With GFN1-xTB (tight binding), we obtain for ordered W0.25Mo0.75Se2 (Pmm2, no. 25) (remark: doubtful: it relaxed to a cell whose proportions differ from the given one's by over 8%) a volume of 19.7 Å³/atom.